Simulation summary

SrAl2TiO6 in R32 by SevenNet-0 (machine-learned potential) => volume 10.4 Å³ per atom